First-principles data

Compound & Space group & Method & Remark & Energy of mixing from In2O3 and Sc2O3 in the C2/m structure [meV/atom] \\
\hline
Sc$_5$InO$_9$ & Cm & DFT (PBE) & doubtful: it includes the strain energy of another functional's geometry & 18.50 \\